DFT results

With r2SCAN+rVV10, we obtain for the etch step (*O)3Si(OH) + HF(g) + NH3(g) → (*O)3SiF + H2O(g) + NH3(g) (HF replacing OH, with NH3 as the proton's relay) on amorphous SiO2 with an OH coverage of 4.1 nm⁻² (at one SiO₄ unit with initial-state Si–O distances of 1.59, 1.61, 1.64 and 1.65 Å, lateral cell area 1.45 nm²) (remark: a proton is already shared or passed in the adsorbed state; one patch of a glass that a learned potential made; one site of one small amorphous model; the surface is metastable, as it has a lower form) a zero-point correction to the co-adsorption energy of both molecules before reaction of 0.17 eV.
Calculations on the etch step (*NH)2(*O)SiF + HF(g) + HF(g) → (*NH)(*O)SiF2 + *NH2 + HF(g) (HF breaking the Si-N back bond, with a second HF as the proton's relay) on a-Si2N2O with coverages of 1.7 nm⁻² for NH2, 3.4 nm⁻² for OH and 3.4 nm⁻² for NH (reactant geometry at the Si center: r(Si-F) = 1.59 Å, r(Si-O) = 1.64 Å, r(Si-N) = 1.69, 1.71 Å, the 1.71 Å bond dissociates, in-plane cell area 1.18 nm²) with r2SCAN+rVV10 (remark: a proton is already shared or passed in the adsorbed state; one patch of a glass that a learned potential made; one site of one small amorphous model; the surface is metastable, as it has a lower form) yield a zero-point energy correction to the co-adsorption energy of the two reactant molecules of 0.11 eV.